Compound  Space group  Functional  Remark  Highest optical phonon frequency at Γ [cm^-1]
Li2ZnSnS4  P-42c  MACE-MPA-0 (machine-learned potential)  without LO-TO splitting  396
In₂NiIrMg₄  P6̄m2  GGA-PBEsol  without LO-TO splitting  302
Mn5Fe2Ni3  P4/mmm  PET-OMat-S (machine-learned potential)  without LO-TO splitting  265
Zr₅Se₄  I4/m  GGA-PBEsol  without LO-TO splitting  237